Ti3RuPd4 (P4/mmm, No. 123), (1 1 0) surface plane, 9.0 Å thick film; hybrid DFT (HSE06); calculated band gap 0.00 eV
MgAuZn2 (I-4m2, No. 119), (1 0 0) surface plane, 12.2 Å thick film; DFT-PBEsol; calculated band gap 0.00 eV
Pt5Ni (Cmmm, No. 65), (0 1 0) surface plane, 17.4 Å thick film; hybrid DFT (HSE06); calculated band gap 0.00 eV
CoPdNi2 (P4/mmm, No. 123), (1 1 0) surface plane, 7.3 Å thick film; HSE12s; calculated band gap 0.00 eV
MnFe2PdNi2 (P4mm, No. 99), (1 1 0) surface plane, 3.7 Å thick film; DFT-PBEsol; calculated band gap 0.00 eV
Zn2SnSiAs4 (I-42m), (100) surface, 5.7 Å film; HISS; calculated band gap 0.97 eV
MnPtSeS3 (Pm); PBEsol+DMFT (remark: not the ground state); calculated band gap 0.57 eV
CsPdBr3 (C2/c, No. 15), (1 1 0) surface plane, 12.7 Å thick film; DFT (r2SCAN); calculated band gap 1.25 eV
NbNiGe (I4/mmm, No. 139), (0 0 1) surface plane, 6.4 Å thick film; hybrid DFT (HSE06); calculated band gap 0.00 eV
AlInGa6Te4Se4 (P1, No. 1); B3LYP; calculated band gap 1.56 eV
LaPt2Ge (Cmcm, No. 63), (0 0 1) surface plane, 12.5 Å thick film; hybrid DFT (HSE06); calculated band gap 0.00 eV
ScPt2In, thin (110)-oriented layer, approximately 7 Å thick, with Al on the outermost In sites; hybrid DFT (HSE06); calculated band gap 0.00 eV